{"compound": "LiPrO₂", "space_group": "I4/mcm", "method": "r²SCAN", "ρ_calc [g cm⁻³]": 6.28}
{"compound": "CsB₂F₇", "space_group": "P2₁2₁2", "method": "GGA-PBE", "ρ_calc [g cm⁻³]": 2.58, "formation energy with respect to competing phases [meV atom⁻¹]": 3, "cohesive energy of the solid [eV atom⁻¹]": 5.08}
{"compound": "CaZn₇Fe₂O₁₀", "space_group": "Cm", "method": "r²SCAN", "ρ_calc [g cm⁻³]": 5.16, "formation energy with respect to competing phases [meV atom⁻¹]": 89, "cohesive energy of the solid [eV atom⁻¹]": 4.18, "electronic density of states at the Fermi level N(EF) [per eV per atom]": 0.26}
{"compound": "PSI3", "space_group": "P21/m", "method": "r2SCAN+D4", "ρ_calc [g cm⁻³]": 3.89}
{"compound": "Tl2AgAsS4", "space_group": "Fddd", "method": "r2SCAN+rVV10", "ρ_calc [g cm⁻³]": 5.76, "formation energy with respect to competing phases [meV atom⁻¹]": 42, "cohesive energy of the solid [eV atom⁻¹]": 3.16}
{"compound": "B1 RbI", "method": "r2SCAN+rVV10", "ρ_calc [g cm⁻³]": 3.62, "formation energy with respect to competing phases [meV atom⁻¹]": -283, "cohesive energy of the solid [eV atom⁻¹]": 2.85, "measured": "density 3.55 g/cm³ (cubic, 298 K), cohesive energy 2.7 eV per atom"}
{"compound": "Fe₇Ge", "space_group": "Fm3̄m", "method": "r²SCAN", "ρ_calc [g cm⁻³]": 7.90, "formation energy with respect to competing phases [meV atom⁻¹]": 82, "cohesive energy of the solid [eV atom⁻¹]": 4.54, "electronic density of states at the Fermi level N(EF) [per eV per atom]": 0.64}